Simulation summary

We ran r2SCAN on the Sb_Cd defect in zinc-blende cadmium telluride [F-43m, cubic] (total magnetic moment 0 μB for q = +1 and 1 μB for q = 0) (remark: from an extrapolated curve; such values missed their lab check) and found that its reorganization energy in charge state 0, from the optimized geometry of charge state +1 is 0.67 eV.

When Li on Al's site next to Sc on Al's site in wurtzite AlN [P63mc] (charge +1, spin 3/2, about Cs symmetry, nucleus: N with 2 Al at 1.86 Å, 1 Li at 1.99 Å and 1 Sc at 2.03 Å, 3.28 Å from the atom with the most spin) is calculated with HSE06, the smallest-magnitude principal value of the ¹⁴N hyperfine tensor is 3.01 MHz, the ¹⁴N principal hyperfine coupling constant (middle by magnitude) is 3.75 MHz, the largest-magnitude principal value of the ¹⁴N hyperfine tensor is 12.5 MHz and the core polarisation term of the ¹⁴N isotropic HFCC is -4.36 MHz.

When the reaction Zn-O + NH3 → Zn-NH2 + H-O of one molecule with one Zn-O bond in amorphous InGaZnO4 (at one 1.97 Å bond picked as typical, with the attacked Zn bonded to 5 O, and the leaving O to 1 Zn and 3 In at angles of 92°, 115° and 139° to the bond) is calculated with rev-vdW-DF2 on r²SCAN+rVV10 geometries (remark: the same calculation in r2SCAN+rVV10 missed its lab check on reaction energies; a learned potential made the glass; other bonds change too; the search is unsure in glasses with a metal; the attacked bond doesn't fully break), the ΔE_rxn (vs. free molecule + empty glass, negative = favourable) is 1.61 eV.

We ran PBE0-D3(BJ)//ωB97X-D3(BJ) on the gas-phase ligand exchange Cu(iPr-amd) + SiCl4 → CuCl + SiCl3N(C(CH3)(NCH(CH3)2))(CH(CH3)2) (iPr-amd: N,N'-diisopropylacetamidinate) (remark: not checked against measurements) and found that its 298 K reaction enthalpy is -63.7 kJ mol⁻¹.

We ran HSE06 on r²SCAN geometries on a Ga atom (bonded to 5 O and 1 H; to 5 O without the defect; 2.10 Å from the defect) at an O vacancy with two H 3.5 and 4.1 Å away (charge 0; as two H on metals; the missing O was bonded to 1 In and 2 Ga; the metals nearest to the vacant site are Ga at 2.0 Å, In at 2.0 Å, Ga at 2.3 Å, In at 3.0 Å and In at 3.5 Å) in amorphous In-Ga mixed oxide with a molar In-to-Ga ratio of 1:2 (remark: such values missed their lab check; a learned potential made the glass) and found that its ⁷¹Ga quadrupole coupling C_Q (eQV_zz/h) is -22.1 MHz.

When the etch step (*C)2(*CH)CH + OH(g) → (*C)2(*CH)C• + H2O(g) (OH• taking H) on diamond(100)-(2×1):H, one H on each dimer atom (1.01 nm² supercell) is calculated with RPBE//r²SCAN+rVV10 (remark: not checked against measurements), the adsorption energy before reaction (negative if bound) is -0.31 eV, the energy of reaction between the separated reactants and the separated products is -0.78 eV, the energy of the adsorbed products relative to the separated reactants, before desorption is -0.88 eV and the desorption energy (E_des) of the gas-phase product is 0.10 eV.

When Ru(10-10) slab, initially bare, with S surface coverage of 2.2 atoms per square nanometre (0.92 nm² supercell) is calculated with RPBE//r²SCAN+rVV10 (remark: r2SCAN+rVV10 missed its lab check on level shifts; r2SCAN+rVV10's magnetism here may be an artefact), the E_vac − EF is 4.61 eV and the work function shift with respect to the unmodified surface is 0.04 eV.

We ran RPBE on rescaled r²SCAN geometries on a free-standing (11-20) slab, 1.4 nm thick, of trigonal Al3Ni2 [P-3m1, trigonal] (7-atomic-layer-thick film) (remark: this method missed its lab check on elements' work functions) and found that its electron work function is 4.60 eV.

We ran r²SCAN ΔSCF on the O atom (of those within 4 Å) whose 1s level changes most at interstitial H (charge -1) in amorphous Ga-Zn mixed oxide with a molar Ga-to-Zn ratio of 2:1 (remark: not checked against measurements; a learned potential made the glass; without the cell's charged background, about 0.2 eV higher per unit of positive charge; some sites include a lasting rearrangement of the glass; most sites probably have a lower form) and found that its O 1s core-level shift (CLS) from the mean O 1s binding energy of the defect-free film, averaged over the 4 sites with 1 Ga and 2 Zn nearest neighbours is -0.72 eV.

When the aqueous cleavage of the Ge-Ge bond of Ge(GeH3)(OH)2-GeH3 (a cluster model of germanium) by water (1 further explicit water, in pure water, direct path with no adduct) is calculated with ωB97M-V/SMD//B3LYP-D4 (remark: this method missed its lab check), the Eel(reactant complex) − Eel(separated reactants) is -34.5 kJ mol⁻¹, the electronic energy of the transition state relative to the separated reactants (Ge-O forms, Ge-Ge breaks and H transfer) is 113.5 kJ/mol and the ΔE_elec of the product complex vs. separated reactants is -29.1 kJ mol⁻¹.

We ran r²SCAN+rVV10 on an MFM capacitor at 0 V (ferroelectric: Pca21 Hf0.5Zr0.5O2 (001), both electrodes: Si-terminated CoSi2 (001)) (8 cation planes thick, ordered alloy, fluorite-type CoSi2 strained to fit the film, abrupt single-domain model, polarization counted from cubic fluorite, with 1/2 O added for each outermost cation at its top interface, polarized away from the top interface, at the interface that the polarization points away from) (remark: not checked against measurements; the electrode is strained by up to 5.1%) and found that its interface distance d from the film's terminal cations to the electrode's first atomic layer is 2.94 angstrom, its intralayer buckling of the electrode's 1st layer is 0.10 angstrom, its total Bader charge in the interface-side half of the electrode slab is 8.47 e/nm², its average Bader charge of the film's outermost O atoms is -1.49 e and its height of the film's outermost O atom relative to its last cation plane is 1.30 angstrom.

We ran DD-r²SCAN on the N_O–V_O pair in alpha-alumina (total magnetic moment 1 μB for q = 0 and 0 μB for q = -1) (remark: such values missed their lab check) and found that its reorganization energy in charge state 0, from the optimized geometry of charge state -1 is 1.72 eV, its S (q = 0, from the q = -1 geometry) is 28, its effective mode energy in charge state 0, one-dimensional 0/-1 configuration coordinate is 54 meV, its reorganization energy in charge state -1, from the optimized geometry of charge state 0 is 1.64 eV, its S (q = -1, from the q = 0 geometry) is 28 and its effective mode energy in charge state -1, one-dimensional 0/-1 configuration coordinate is 52 meV.

When Si on Hf's site next to Ta on Hf's site in HfZrO4 [Pc] (polar orthorhombic phase, Hf and Zr in alternate (001) planes, charge 0, spin 1/2, about C1 symmetry, nucleus: Zr with 7 O at 2.06 to 2.26 Å, 3.35 Å from the atom with the most spin) is calculated with r²SCAN on HSE06 geometries (remark: this charge is never the stable one), the spin-up minus spin-down electron count in the atom's Voronoi cell is 0.028 electrons.

We ran HSE06 on extra O atom at an interstitial site near the amorphous HfO2/amorphous InGaZnO4 interface (amorphous InGaZnO4 layer, 4.5 Å away from interface 2, bonded to 2 oxygen when the charge is +2, and to 1 indium and 2 zinc when it is -2) (remark: one site in one model; a metastable level; the glass itself may hold the carrier; the defect moves or rebonds away from this site; not converged with the cell's size; its depth differs with its charge; this method missed its lab check; includes rebonding) and found that its E − EV of amorphous InGaZnO4 for the vertical -1 → -2 transition is 3.50 eV, its E_relax after vertical transition (-1 → -2) is 1.79 eV and its mass-weighted displacement ΔQ between charge states -1 and -2 is 11.2 amu^½ Å.

We ran RPBE on cubic AlMo3 [Pm-3n, cubic] (Cr3Si-type) and found that its cell length a is 4.991 angstrom. As measured, it has a = 4.95 Å (A15).

When a Cl atom (bonded to In of the surface) of reacted SiHCl3 (split into Cl2HSi (on P) and Cl (on In)) on bare InP(110) (coverage 0.68 per nm²) is calculated with PBEsol ΔSCF on r²SCAN+rVV10 geometries (remark: not checked against measurements; other products may be lower), the Cl 2p3/2 binding energy shift relative to Cl bonded to Si in gas-phase SiHCl3 is -3.95 eV.

When gallium vacancy in the vicinity of the interface between a pseudomorphic Al0.5Ga0.5N layer and GaN(0001) (1.0 Å into the Al0.5Ga0.5N from interface 2, the N face, (000-1), of GaN against Al0.5Ga0.5N, at a site bonded to 4 N, Fermi level at the VBM of GaN, against α-Ga) is calculated with HSE06 (remark: one site in one model; a hybrid's energy for a metal is a doubtful reference; not checked against measurements), the formation energy for a defect charge of 0 is 7.86 eV, the formation energy for a defect charge of -1 is 9.14 eV, the formation energy for a defect charge of -2 is 10.87 eV and the formation energy for a defect charge of -3 is 12.95 eV.

We ran ωB97M-V/SMD//B3LYP-D4 with no outer waters and a literature proton hydration energy on [Y(C2O4)(H2O)7]⁺ = [Y(C2O4)(OH)(H2O)5] + H2O + H⁺ (aqueous) (ligand, in any protonation state: oxalate) (remark: this method missed its lab check; the method's mean absolute error on like measurements is 4.1 log units) and found that its pK_a at 25 °C is 6.0 and its ΔrG° at 25 °C is 34.3 kJ mol⁻¹.

When the Bi_W defect in monoclinic tungsten trioxide [P21/c, monoclinic] is calculated with DD-RSH-CAM (remark: spin-orbit coupling matters here, and is left out; this method missed its lab check), the (0/3+) CTL above the VBM is 1.53 eV, the (0/3+) CTL below the CBM is 2.33 eV, the (1-/0) CTL above the VBM is 1.69 eV, the (1-/0) CTL below the CBM is 2.17 eV, the (3-/1-) CTL above the VBM is 3.02 eV and the (3-/1-) CTL below the CBM is 0.84 eV.

When an O atom (bonded to 2 Ga and 1 Zn; 3.84 Å from the defect) (the higher in coupling of 2 such) at interstitial H (charge +1; as a hydroxyl; nearest metals Ga at 2.4 Å, Ga at 2.5 Å, Ga at 2.9 Å, Ga at 3.0 Å and Ga at 3.0 Å) in amorphous Ga-Zn mixed oxide with a molar Ga-to-Zn ratio of 5:1 is calculated with LAK on r²SCAN geometries (remark: such values missed their lab check; a learned potential made the glass), the C_Q(¹⁷O) is 5.27 MHz.

When a surface Ti atom (bonded to 8 Si, and to Cl and Si of the adsorbate; level with the adsorbate-free surface's top heavy atom; one of 2 alike) beside intact adsorbed SiCl2 on bare C54-TiSi2(001) (coverage 0.64 per nm²) is calculated with r²SCAN ΔSCF on r²SCAN+rVV10 geometries (remark: its lab check passed, but had no case like this; the thin slab distorts; the surface is metastable, as it has a lower form; at best metastable, as a reacted form is lower), the ΔEB(Ti 2p3/2) relative to the substrate line is 0.48 eV, the initial-state contribution to the Ti 2p3/2 core-level shift relative to the substrate peak is 0.90 eV and the final-state component of the Ti 2p3/2 CLS (referenced to the substrate line) is -0.42 eV.

When an O atom (bonded to 1 Si at 1.61 Å and 1 Zr at 1.97 Å with an angle of 125°; 5.1 Å from the defect's centre; 2.2 Å into the amorphous SiO2 from the SiO2/Hf0.5Zr0.5O2 interface nearest the channel's lower face) at interstitial H (charge -1; 1.8 Å into the amorphous SiO2 from the SiO2/Hf0.5Zr0.5O2 interface nearest the channel's lower face) in a stack of Hf0.5Zr0.5O2/SiO2 (IL)/Si(001) is calculated with r²SCAN ΔSCF on HSE06 geometries (remark: atoms' shifts narrowly missed their lab check; one small model of the interface), the defect-induced shift in the O 1s binding energy of the same atom is -0.34 eV.

We ran r²SCAN-D4/SMD//B3LYP-D4 on the wet-etch step in which HF and H3O⁺ in water jointly break the Ge-O bond of the SiGe cluster model GeH(SiH3)2-OH (explicit solvation by 3 extra waters, 1 molar etchant in preassociated form, associative channel) (remark: this method missed its lab check; the change with temperature is unreliable; rough, as its top isn't a saddle) and found that its base-10 logarithm of the per-bond Eyring rate in s⁻¹ at 80 °C and a pre-associated etchant concentration of 1 mol L⁻¹ is 8.7.

We ran ωB97X-D3(BJ) on the transition state of the gas-phase protolysis WHCp2I + HI → WCp2I2 + H2 (on the singlet surface) and found that its length of the forming H–H bond is 0.77 angstrom and its Mayer bond order (MBO) of the H–H bond being formed is 0.80.

We ran LAK on r²SCAN geometries on an O atom (bonded to 3 In; 2.66 Å from the defect) at an O vacancy with one H 3.6 Å away (charge -1; as H on metal; the missing O was bonded to 3 In and 1 Zn; the metals nearest to the vacant site are In at 1.7 Å, In at 2.0 Å, In at 2.3 Å, In at 3.5 Å and In at 3.9 Å) in amorphous In-Ga-Zn-O (In:Ga:Zn = 10:1:1) (remark: such values missed their lab check; a learned potential made the glass; it may ionize in a larger cell; metals trap two of the electrons, and in HSE06 such forms are almost never as stable as charge +1) and found that its C_Q(¹⁷O) is 4.49 MHz.

We ran DD-PBE0 on H interstitial in an amorphous In-Si mixed oxide (In:Si = 5:1 by moles of metal) (155-atom cell, configuration 2, Fermi energy at the conduction band edge, ½H2 reference) (remark: a learned potential made the glass; not checked against measurements; includes a lasting rearrangement of the glass) and found that its formation energy E_f at the most favorable site for OH with two neighboring trapped electrons at charge -1 is -0.79 eV.

We ran ωB97X-D3(BJ) on the product complex of the gas-phase abstraction Ir(MeCp)(chd) + O → Ir(cyclo[CH2CHCHCHCHCH])(MeCp) + OH (triplet; chd: 1,3-cyclohexadiene) and found that its S − ΣS(free reactants) at 298 K, 1 bar is -113.3 J/(mol K), its d(Ir–O) of the additional bond between the reactants is 1.95 angstrom, its Mayer bond order for the additional inter-reactant Ir-O bond is 0.93, its sum of Hirshfeld charges on the atoms of the first reactant is 0.36 e and its net spin population on the first reactant fragment is 1.83.

When the Al_Si defect in tetragonal zirconium silicate [I41/amd, tetragonal] (charge 0, spin 1/2, about Cs symmetry, nucleus: Zr with 8 O at 2.10 to 2.36 Å, 2.36 Å from the atom with the most spin) is calculated with r²SCAN on HSE06 geometries (remark: a lower, rearranged state exists; the isotropic part lacks core polarization; in a test radical the isotropic part was over 25% off the all-electron value), the ⁹¹Zr dipolar hyperfine term T (A∥ = a_iso + 2T) is 0.42 MHz.

When an O atom (bonded to 2 In and 2 Zn; 3.29 Å from the defect) at an O vacancy holding one H (charge +1; as H on metal; the missing O was bonded to 2 In and 2 Zn; nearest metals Zn at 1.8 Å, In at 2.0 Å, In at 2.5 Å, Zn at 2.7 Å and In at 3.5 Å) in amorphous In-Ga-Zn-O (In:Ga:Zn = 2:1:3) is calculated with HSE06 on r²SCAN geometries (remark: such values missed their lab check; a learned potential made the glass; the sign means little, as η is near 1), the C_Q(¹⁷O) is -1.95 MHz.

When the adsorbed product of the step O-H* + ZrCp(NMe2)3 → O-Zr(C5H5)(NMe2)2* + HNMe2 on hydroxyl-covered monoclinic HfO2(001) with a bridging OH density of 7.6 × 10¹⁴ cm⁻² (adsorbate coverage of 0.95 per nm²) is calculated with r²SCAN on r²SCAN+rVV10 geometries (remark: the product may have lower forms), the adsorbate-induced vacuum level shift relative to the adsorbate-free surface is -0.72 eV.

When the aqueous Al(OH)2(H2O)-NHAl(OH)2(H2O) + HF2⁻ reaction (Al–N cleavage, AlN cluster model) (pathway with the entering group first bound to the metal, at 1 M etchant with 3 more explicit waters) is calculated with ωB97M-V/SMD//B3LYP-D4 (remark: this method missed its lab check; includes the metal's uptake of water; the metal may hold too few waters; forms with a further bridge, which can be much lower, were left out), the relative Gibbs energy of the post-reaction complex (25 °C, separated reactants as zero) is -118.1 kJ mol⁻¹.

We ran RPBE ΔSCF on r²SCAN+rVV10 geometries on an O atom (in Cl3OW; bonded to W, and to Mo of the surface) of reacted WOCl4 (split into Cl3OW (on Mo) and Cl (on Mo)) on adsorbate-free Mo(110) (adsorbate coverage of 0.89 per nm²) (remark: its lab check passed, but had no case like this; other products may be lower) and found that its binding energy of the O 1s photoemission line (zero at the Fermi level, calibrated using one measured line) is 530.24 eV.